First-principles data

hybrid DFT (HSE06) run on monoclinic P21/c HfO2 co-doped with Ga (9.38%) and V (9.38%) on the cation sublattice, stress-free, one quasi-random Hf26Ga3V3O64 cell (remark: not checked against measurements) finished: calculated band gap (counting any defect levels) = 3.6 eV
HSE06 on r2SCAN+rVV10 geometries run on BaTiO3/BaZrO3 superlattice (perovskite structure, (001) orientation), 2 and 2 cation planes in turn, stress-free, space group Pnc2 (remark: not checked against measurements) finished: calculated band gap = 4.3 eV
HSE06 on r2SCAN+rVV10 geometries run on AlN in the NaCl (B1) structure containing 2.08% lithium and 4.17% silicon on the metal sites, stress-free, one quasi-random Al45Si2LiN48 cell (remark: this method missed its lab check) finished: calculated band gap (counting any defect levels) = 5.4 eV
DFT-PBEsol run on zb AlN with 4.17% anion substitution by P, stress-free, Al48P2N46 cell (remark: the same calculation in HSE06 missed its lab check) finished: calculated band gap (counting any defect levels) = 2.1 eV
HSE06 on r2SCAN+rVV10 geometries run on wurtzite ZnS with Cd on 16.7% of the cation sites, stress-free, one quasi-random Zn40Cd8S48 cell (remark: this method missed its lab check) finished: calculated band gap (counting any defect levels) = 3.2 eV
DFT-PBEsol run on HfO2 in the orthorhombic Pbcn structure with 6.25% Ba and 12.5% Nb substitution on the cation sublattice, stress-free, one quasi-random Hf26Nb4Ba2O64 cell (remark: not checked against measurements) finished: calculated band gap (counting any defect levels) = 3.1 eV
HSE06 on r2SCAN+rVV10 geometries run on antipolar orthorhombic ZrO2 (space group Pbca) in which aluminum substitutes for 3.12% of the cations and chlorine for 1.56% of the anions, stress-free, one quasi-random Zr31AlO63Cl cell (remark: not checked against measurements) finished: calculated band gap (counting any defect levels) = 5.1 eV
DFT (r2SCAN) run on tetragonal (P42/nmc) HfO2 with Nd on 6.25% of the cation sites and compensating vacancies on 1.56% of the O sites, clamped to the polar phase's (111) plane at 0% biaxial strain, in its own lowest orientation, one quasi-random Hf30Nd2O63 cell (remark: not checked against measurements; the tetragonal cell is distorted, and is tetragonal only on average; 4f levels left out) finished: calculated band gap (counting any defect levels) = 4.8 eV
HSE06 on r2SCAN+rVV10 geometries run on bilayer of GaSe-type Ga2SSe (S-Ga-Ga-Se from the bottom) on H-MoTe2 in AbA CaaC stacking, sites lettered from the bottom, anions in capitals, strained to a common lattice (remark: not checked against measurements) finished: calculated band gap = 1.3 eV
HSE06 on r2SCAN+rVV10 geometries run on Gd-doped polar orthorhombic HfO2 (Pca2₁) with Gd on 6.25% of cation sites and charge-compensating vacancies on 1.56% of O sites, (001) film at -1% biaxial strain, one quasi-random Hf30Gd2O63 cell, uniform polarization reversal through the tetragonal structure (remark: the tetragonal structure is distorted; 4f levels left out) finished: calculated band gap (at the transition state) = 5.3 eV
rev-vdW-DF2 run on ZrSe2 under ZrSSe (S-Zr-Se from the bottom), AbC BaC-stacked bilayer, sites lettered from the bottom, anions in capitals, strained to a common lattice (remark: not checked against measurements) finished: calculated band gap = 0.3 eV
DFT (LDA) run on rock salt ZnO with Ga on 4.17% of the cation sites and compensating vacancies on 2.08% of the cation sites, stress-free, one quasi-random Zn45Ga2O48 cell (remark: the same calculation in HSE06 missed its lab check) finished: calculated band gap (counting any defect levels) = 1.1 eV
HSE06 on r2SCAN+rVV10 geometries run on AlN in the NaCl (B1) structure containing 4.17% strontium and 4.17% germanium on the metal sites, stress-free, one quasi-random Al44Sr2Ge2N48 cell (remark: this method missed its lab check) finished: calculated band gap (counting any defect levels) = 4.0 eV
HSE06 on r2SCAN+rVV10 geometries run on layered hexagonal AlN co-doped with 16.7 cat% Zn and 16.7 cat% Si, held flat, clamped to the wurtzite phase's (0001) plane at -2% biaxial strain, one quasi-random Al32Zn8Si8N48 cell (remark: this method missed its lab check) finished: calculated band gap (counting any defect levels) = 3.5 eV
HSE06 on r2SCAN+rVV10 geometries run on wurtzite ZnO with Li on 25% of the cation sites and B on 25% of the cation sites, stress-free, one quasi-random Zn24Li12B12O48 cell (remark: this method missed its lab check) finished: calculated band gap (counting any defect levels) = 3.6 eV
HSE06 on r2SCAN+rVV10 geometries run on Ca/Ta-codoped HfO2 in the antipolar Pbca phase, 6.25 cation% Ca and 12.5 cation% Ta, stress-free, one quasi-random Hf26Ta4Ca2O64 cell (remark: not checked against measurements) finished: calculated band gap (counting any defect levels) = 4.7 eV